{"compound": "tantalum nitride (TaN)", "space_group": "P-62m", "system": "gallium substitutional on tantalum (GaTa) (6-fold site), substitution level 1/18", "method": "hybrid DFT (HSE06)", "density of states N(E) averaged over approximately EF ± 0.4 eV [states/eV per atom]": 0.112}
{"compound": "AgCu₃Ni₄Co₄Al₄", "space_group": "Immm", "method": "hybrid DFT (HSE06)", "density of states N(E) averaged over approximately EF ± 0.4 eV [states/eV per atom]": 0.327, "spin polarisation in the vicinity of the Fermi level [%]": -6.16, "maximum local spin moment [μ_B]": 1.906}
{"compound": "A-site-ordered spinel Cr₄GaCuS₈", "system": "neutral antisite copper on the sulfur sublattice (CuS) (next to 3 Cr and 1 Cu), 28 atoms/cell", "method": "DFT-PBEsol", "remark": "not the ground state", "density of states N(E) averaged over approximately EF ± 0.4 eV [states/eV per atom]": 0.251, "spin polarisation in the vicinity of the Fermi level [%]": -35.09, "cell spin magnetic moment [μ_B]": 23.05, "maximum local spin moment [μ_B]": 2.669}
{"compound": "AlCu₂Ni₃", "space_group": "P-3", "system": "neutral interstitial hydrogen (Hᵢ), 36 atoms/cell", "method": "HSEsol", "density of states N(E) averaged over approximately EF ± 0.4 eV [states/eV per atom]": 0.385}
{"compound": "Ru₅Cr", "space_group": "Amm2", "method": "DFT (r2SCAN)", "density of states N(E) averaged over approximately EF ± 0.4 eV [states/eV per atom]": 0.920}
{"compound": "Pd₄Sr₂Ge₃Si", "space_group": "P-4m2", "method": "DFT (r2SCAN)", "density of states N(E) averaged over approximately EF ± 0.4 eV [states/eV per atom]": 0.471}
{"compound": "GaIn₃PSb₃", "space_group": "R3m", "system": "tellurium substitutional on phosphorus (TeP), substitution level 1/4", "method": "DFT-PBEsol", "density of states N(E) averaged over approximately EF ± 0.4 eV [states/eV per atom]": 0.139}
{"compound": "YMgGe", "space_group": "I4/mmm", "system": "antimony substitutional on germanium (SbGe), substitution level 1/10", "method": "DFT (r2SCAN)", "density of states N(E) averaged over approximately EF ± 0.4 eV [states/eV per atom]": 0.302}